Calculated properties

| crystal | space group | case | theory | remark | result |
|---|---|---|---|---|---|
| monoclinic GaZnCuSe3 | Cm | - | r2SCAN | signs depend on the cell's orientation | piezoelectric strain coefficient (d31) 0.0 pC/N; piezoelectric strain coefficient (d32) 0.3 pC/N; piezoelectric strain coefficient (d33) 0.0 pC/N; piezoelectric strain coefficient (d35) 0.0 pC/N |
| hexagonal ScSrSi4N7 | P6_3mc | at 600 K | r2SCAN | - | frequency below which heat is carried in 100 nm grains (50%) 169 cm-1; frequency below which heat is carried in 100 nm grains (90%) 508 cm-1 |
| hexagonal Mn3Sn | P63/mmc | - | r2SCAN | - | rms displacement along one axis at 298 K (Mn) 0.088 Å; rms displacement along one axis at 298 K (Sn) 0.078 Å |
| orthorhombic AlIrRhY2 | Imm2 | - | PBEsol + spin-orbit coupling | - | phonon energy below which half of the resistivity at 77 K lies 12 meV |